CaIrO3 (Cmcm), -0.5% biaxial strain in the (001) plane / RPBE / density of states within about 0.2 eV of the Fermi level: 0.598 states/eV per atom / spin polarisation near the Fermi level: -8.33 % / largest spin moment on one atom: 0.297 μB
MoNbS3Se, 2D slab, -1% biaxial strain in its plane / PBEsol / density of states within about 0.2 eV of the Fermi level: 0.621 states/eV per atom / energy relative to the unstrained cell: 3.144 meV/atom / mean in-plane stress, positive in tension: -1.498 N/m
HfCr2CN2 (I4/mmm) / AM05 (remark: not the ground state) / density of states within about 0.2 eV of the Fermi level: 0.683 states/eV per atom / spin polarisation near the Fermi level: 60.07 % / largest spin moment on one atom: 2.277 μB
titanium mononitride, +0.75% biaxial strain in the (110) plane / r2SCAN / density of states within about 0.2 eV of the Fermi level: 0.411 states/eV per atom / mean Fermi velocity: 7.298 10⁵ m/s
Ni3CoGe2Si2 (Pm) / r2SCAN / density of states within about 0.2 eV of the Fermi level: 0.262 states/eV per atom
RuIrCl6, 2D slab, +2% uniaxial strain along a shortest lattice vector / PBEsol / density of states within about 0.2 eV of the Fermi level: 0.872 states/eV per atom / spin polarisation near the Fermi level: -91.85 % / largest spin moment on one atom: 0.637 μB / energy relative to the unstrained cell: 0.751 meV/atom / uniaxial stress, positive in tension: 0.531 N/m
YAl3 (Fm-3m) / PW91 / density of states within about 0.2 eV of the Fermi level: 0.596 states/eV per atom
CrTe2, sheet, -1.6% uniaxial strain along a shortest lattice vector / LDA / density of states within about 0.2 eV of the Fermi level: 0.627 states/eV per atom / spin polarisation near the Fermi level: 71.35 % / largest spin moment on one atom: 2.947 μB / energy relative to the unstrained cell: 1.281 meV/atom / uniaxial stress, positive in tension: -0.646 N/m